First-principles data

When cubic Bi3Ga4As (space group P-43m, No. 215) is calculated with HSE06 with spin-orbit coupling, the Weyl node separation (nodes closest to E_F, HSE06) is 0.00 Å⁻¹ and the log10 of the conduction electron concentration in cm⁻³ at 300 K (HSE06) is 20.0. When Bi2GeTe4 (space group R-3m) is calculated with HSE06 with spin-orbit coupling, the Weyl node separation (nodes closest to E_F, HSE06) is 0.00 Å⁻¹ and the log10 of the conduction electron concentration in cm⁻³ at 300 K (HSE06) is 17.8. We ran HSE06 with spin-orbit coupling on ikunolite (Bi4S3) and found that its Weyl node separation (nodes closest to E_F, HSE06) is 0.00 Å⁻¹ and its log10 of the conduction electron concentration in cm⁻³ at 300 K (HSE06) is 20.1.